Computed values

According to the RPA on formation and cohesion (on PBEsol's orbitals), Ga$_3$Ti$_2$ (P4/m) (remark: from hcp Ti) has a ΔE$_f$^RPA of -0.50 eV/atom.

At the the RPA on formation and cohesion (on PBEsol's orbitals) level, GaPt$_2$Mg (P4/mmm) shows a ΔE$_f$^RPA of -0.80 eV/atom.

According to the RPA on formation and cohesion (on PBEsol's orbitals), VYB$_4$ (Cmmm) has a ΔE$_f$^RPA of -0.76 eV/atom and a RPA cohesive energy of 5.93 eV/atom.

At the the RPA on formation and cohesion (on PBEsol's orbitals) level, SnPt$_2$Si (P2$_1$/m) (remark: from white Sn) shows a ΔE$_f$^RPA of -0.59 eV/atom.

According to the RPA on formation and cohesion (on PBEsol's orbitals), Ru$_2$Si (Pnma) has a ΔE$_f$^RPA of -0.35 eV/atom and a RPA cohesive energy of 6.12 eV/atom.

At the the RPA on formation and cohesion (on PBEsol's orbitals) level, IrBe2 (Cmcm) shows a ΔE$_f$^RPA of -0.60 eV/atom.

As measured, CsSeH (Pm-3m) has a formation enthalpy of -36.7 kcal/mol (298 K). According to the RPA on formation and cohesion (on PBEsol's orbitals), cesium hydrogen selenide (I4/m) has a ΔE$_f$^RPA of -0.86 eV/atom and a RPA cohesive energy of 2.63 eV/atom.

At the the RPA on formation and cohesion (on PBEsol's orbitals) level, SnLi$_8$Si (P4/m) (remark: from white Sn) shows a ΔE$_f$^RPA of -0.31 eV/atom.

According to the RPA on formation and cohesion (on PBEsol's orbitals), Pt$_2$GeSi (Pmn2$_1$) has a ΔE$_f$^RPA of -0.55 eV/atom.

According to the RPA on formation and cohesion (on PBEsol's orbitals), Li$_4$Ge (I4/m) has a ΔE$_f$^RPA of -0.32 eV/atom and a RPA cohesive energy of 2.23 eV/atom.

At the the RPA on formation and cohesion (on PBEsol's orbitals) level, Nb$_2$Si (I4/mcm) shows a ΔE$_f$^RPA of -0.59 eV/atom.

At the the RPA on formation and cohesion (on PBEsol's orbitals) level, AlAuPd$_2$ (P4/mmm) shows a ΔE$_f$^RPA of -0.65 eV/atom and a RPA cohesive energy of 4.02 eV/atom.

At the the RPA on formation and cohesion (on PBEsol's orbitals) level, PtIn (C2/m) (remark: from fcc In) shows a ΔE$_f$^RPA of -0.53 eV/atom.

At the the RPA on formation and cohesion (on PBEsol's orbitals) level, Rh$_6$SrAs$_4$ (I4/mmm) (remark: from grey As) shows a ΔE$_f$^RPA of -0.62 eV/atom.

According to the RPA on formation and cohesion (on PBEsol's orbitals), MgP$_2$ (Pna2$_1$) has a ΔE$_f$^RPA of -0.46 eV/atom and a RPA cohesive energy of 3.16 eV/atom.

At the the RPA on formation and cohesion (on PBEsol's orbitals) level, half-Heusler SnPtTi (F$\bar{4}$3m) (remark: from hcp Ti and white Sn) shows a ΔE$_f$^RPA of -0.90 eV/atom.